First-principles data

When CH<sub>3</sub>I on η2-CuAl(001), Al/Cu termination, axes chosen so that b < c < a is calculated with detailed balance with unit sticking on rev-vdW-DF2 (remark: this method missed its lab check on binding energies), the lg(k<sub>des</sub>/s⁻¹) at T = 200 °C is 9.0, the lg(k<sub>des</sub>/s⁻¹) at T = 300 °C is 9.9 and the lg(k<sub>des</sub>/s⁻¹) at T = 400 °C is 10.5.
When the reaction SbH3(g) → SbH2* + H* (dissociative adsorption; SbH2 goes to the Ge atom and H to the Sn atom) at the two atoms of one dimer (bare Ge and bare Sn) on bare germanium (001) wafer surface, 2×1 reconstructed (cell cross-section 2.56 nm² parallel to the surface) is calculated with HSE06-D3(BJ)//r2SCAN+rVV10 (remark: not checked against measurements), the adsorption energy of the reactant before it reacts (negative values mean binding) is -1.06 eV and the E(product) − E(separated reactants) is -1.75 eV.
When a gain peak (mostly the antisymmetric deformation of CH3 bonded to C) in the infrared difference spectrum (after less before, reacting groups only, field normal to the surface, 20 cm-1 line width) of the step O-HfCl3* + iPrOH → O-HfCl2(OiPr)* + HCl (earlier: HfCl4 binds at O-H and loses Cl as HCl) on hydroxylated (101) face of α-cristobalite SiO<sub>2</sub> with 4.9 OH nm⁻² present as single silanols (cell covering 1.6 square nanometres) is calculated with r2SCAN+rVV10 (remark: such values missed their lab check in r2SCAN+rVV10; the product may have lower forms), the band position (harmonic approximation) is 1477 cm^-1.
We ran one-shot HSE06 on r2SCAN+rVV10 orbitals and geometries on a substrate-free ZrO<sub>2</sub> film with a thickness of 6 cation layers, cut parallel to the (100) plane of the polar Pca21 crystal (polar axis c, 1×2 cell, bare, doped with 1 N for O and 1 F for O per 51 Å² cell, dopants in the second cation layer) (remark: the same calculation in r2SCAN+rVV10 missed its lab check; the doped film is only metastable; the doped film is only metastable with the dopants in the middle) and found that its dopant segregation energy ΔE<sub>seg</sub> from the middle of the film (negative when favoured) is -0.120 eV per N.
We ran transition-state theory on r2SCAN+rVV10 on the reaction F* + H* → HF(g) (recombinative desorption) at an adatom and the nearest rest atom (Si-F and Si-H) on otherwise clean Si(111)-2×2 with adatoms (1.54 nm² cell) (remark: this method missed its lab check on barriers; the products lie above the transition state) and found that its log10 of the rate constant in s⁻¹ at 400 °C is -7.2, its log10 of the rate constant in s⁻¹ at 600 °C is -2.5, its log10 of the rate constant in s⁻¹ at 800 °C is 0.5 and its log10 of the rate constant in s⁻¹ at 1000 °C is 2.6.
When the Si-N bond-breaking reaction in wet etching of silicon nitride by aqueous F⁻ (cluster model Si(NH<sub>2</sub>)<sub>2</sub>(OH)-NHSiH<sub>3</sub>) (6 additional explicit water molecules, 1 M etchant, associative mechanism) is calculated with ωB97M-V/SMD//B3LYP-D4 (remark: this method missed its lab check), the E<sub>elec</sub>(PC) rel. to isolated reactants is -74.0 kJ/mol.
We ran r2SCAN+rVV10 on Nb_2 on Ru(0001) with 1 ML of H in fcc hollows (remark: this method missed its lab check; reactions weren't searched for, so a lower one may exist) and found that its ΔE (surface-bond-breaking vs lowest-energy intact configuration) is -2.08 eV.
We ran HSE06 on La-site Hf (Hf<sub>La</sub>) in hexagonal La<sub>2</sub>O<sub>3</sub> in P-3m1, trigonal (spin state with total moment 1 μB for defect charge 0 and 0 μB for defect charge -1, metastable form of the defect at charge 0) (remark: one charge is never the lowest (negative U)) and found that its transition level ε(0/−) measured from the VBM is 4.82 eV and its transition level ε(0/−) measured down from the CBM is 0.42 eV.
When Mo<sub>5</sub>Si<sub>3</sub> in I4/mcm, tetragonal (W<sub>5</sub>Si<sub>3</sub>-type, uniaxial tension along [110], other stress components relaxed) is calculated with RPBE (remark: not checked against measurements; in r2SCAN an instability sets in before the peak), the engineering strain at the peak of the tensile stress–strain curve is 17.5 %.
We ran harmonic transition-state theory on rev-vdW-DF2 on the reaction ScCp2* + H* → Sc(Cp)* + CpH* on Sc/Si-terminated ScSi(010) (axes c < a < b) (remark: this method missed its lab check on barriers; the path's real top is probably higher; only an estimate, as no saddle converged) and found that its log10 of the forward reaction rate per site in s⁻¹ at unit coverages and 200 °C is -13.7, its log10 of the forward reaction rate per site in s⁻¹ at unit coverages and 300 °C is -9.0, its log10 of the forward reaction rate per site in s⁻¹ at unit coverages and 400 °C is -5.6 and its 300 °C reverse rate constant per site at unit coverages, log10(k/s⁻¹) is 6.8.
When an O atom (bonded to 4 In; 3.07 Å from the defect) at interstitial H (charge -1; as a hydroxyl; nearest metals Zn at 2.4 Å, Zn at 2.5 Å, In at 2.7 Å, In at 2.8 Å and In at 3.0 Å) in amorphous In-Zn oxide (In:Zn = 2:1) is calculated with HSE06 on r2SCAN geometries (remark: such values missed their lab check; a learned potential made the glass; metals trap two of the electrons, and in HSE06 such forms are almost never as stable as charge +1; includes a lasting rearrangement of the glass), the C_Q(¹⁷O) is -1.85 MHz.
We ran transition-state theory on PBEsol with r2SCAN+rVV10's prefactor on a single Mn atom adsorbed on Ta(100) (remark: the same calculation in r2SCAN+rVV10 missed its lab check on barriers; functionals disagree on its spin) and found that its adatom hop rate per path along the easy diffusion direction at 25 °C is 3.5e-09 s⁻¹, its adatom hop rate per path along the easy diffusion direction at 100 °C is 5.6e-05 s⁻¹, its adatom hop rate per path along the easy diffusion direction at 250 °C is 3.5 s⁻¹ and its adatom hop rate per path along the easy diffusion direction at 400 °C is 1600 s⁻¹.